Q: What does HISS give for interstitial O atom in the vicinity of the a-Al2O3/a-InGa3Zn2O8 interface (1.9 Å into the amorphous InGa3Zn2O8 from interface 1, bonded to 2 Ga + 1 Zn at charge +1, bonded to 1 Ga + 1 In + 1 Zn at charge -2) (remark: one site in one model; a metastable level in HSE06; includes a wider rearrangement of the stack; the defect moves or rebonds away from this site; not converged with the cell's size; its depth differs with its charge; the same calculation in HSE06 missed its lab check)?
A: The (-1/-2) charge transition level above the VBM of amorphous InGa3Zn2O8 is 1.36 eV.

Task: estimate the ωB97M-V//ωB97X-D3(BJ) result for the gas-phase reaction Hf(CH3O)3Cp + Si(OH)(CH3)(OSiH3)2 → Hf(OSi(CH3)(OSiH3)2)(CH3O)2Cp + CH3OH (second reactant: a molecular model of a silanol beside a methyl; surface modeled: a low-k organosilicate) (remark: not checked against measurements).
Answer: molar Gibbs energy change on reaction at 100 °C and a pressure of 1 bar -18.6 kJ mol⁻¹, molar Gibbs energy change on reaction at 200 °C and a pressure of 1 bar -13.4 kJ mol⁻¹, molar Gibbs energy change on reaction at 300 °C and a pressure of 1 bar -8.1 kJ mol⁻¹ and molar Gibbs energy change on reaction at 400 °C and a pressure of 1 bar -2.9 kJ mol⁻¹

Q: What does DFT-r2SCAN give for an O atom (bonded to 3 In and 1 Zn; 2.59 Å from the defect) at interstitial H (charge +1; as a hydroxyl; nearest metals Zn at 2.4 Å, In at 2.8 Å, In at 2.8 Å, In at 2.9 Å and In at 3.2 Å) in amorphous ternary oxide containing indium and zinc in a mole ratio of 2 to 1 (remark: such values missed their lab check; a learned potential made the glass)?
A: The ¹⁷O quadrupole coupling C_Q (eQV_zz/h) is 3.62 MHz and the electric-field-gradient (EFG) asymmetry η is 0.69.

Task: estimate the BEEF-vdW on rev-vdW-DF2 geometries result for an ordered monolayer of the phosphonic acid C11H23O3P (R-PO(OH)2 → RPO3H* + ½ H2, R = undec-10-enyl) on bare Ir(111) surface (remark: this kind of calculation missed its lab check).
Answer: SAM packing density with the lowest energy per adsorbate (3.93 vs 4.49 vs 5.24) 3.93 molecules/nm²

Task: estimate the r²SCAN on r²SCAN+rVV10 geometries result for a C atom (bonded to 2 H, C and Zn) of intact adsorbed ZnEt2 on hydroxylated (0001) surface of wurtzite ZnO with 5.6 bridging OH groups per nm² (θ = 0.92 nm⁻²) (remark: the slab has an unscreened polarization field; at best metastable, as a reacted form is lower; a bond of the surface opens).
Answer: Bader charge on C in the ground state -0.38 e, Bader charge of C with the core hole (hole charge included) -1.16 e and adsorbate's uptake of Bader electrons in response to core ionisation (overstates the charge transfer) 0.24

Task: estimate the rev-vdW-DF2 result for the band of the torsion of OH bonded to Si (one mode per cell) at the reacting site before the step Si-O-H* + HfCl4 → Si-O-HfCl3* + HCl (earlier: SiCl4 binds at O-H and loses Cl as HCl, then H2O replaces the grafted group's Cl with OH, releasing HCl (three times)) on α-cristobalite SiO2(101) with 4.9 single silanols per nm² (1.6 nm² cell) (remark: such values missed their lab check in r2SCAN+rVV10; less sure, as it couples to atoms that were held).
Answer: harmonic frequency 503 cm^-1

Q: What does LC-ωPBE-D3(BJ)/SMD//B3LYP-D4 with no outer waters give for the aqueous [WOCl(OH)2(H2O)2]/[WCl(OH)3(H2O)2] couple, [WOCl(OH)2(H2O)2] + H⁺ + e⁻ ⇌ [WCl(OH)3(H2O)2] (remark: the same calculation in ωB97M-V/SMD missed its lab check; the method's mean absolute error on like measurements is 0.44 V)?
A: The standard reduction potential vs. SHE is -0.51 V.

Task: estimate the RPBE result for Ta substituting for Rh at the Σ3 (111)[1-10] symmetric tilt grain boundary in RhAl with the CsCl structure (solute concentration at the boundary of 1 atom/0.61 nm²) (remark: not checked against measurements).
Answer: minimum segregation energy over all sites, relative to a substitutional site in bulk RhAl (negative if bound) -1.61 eV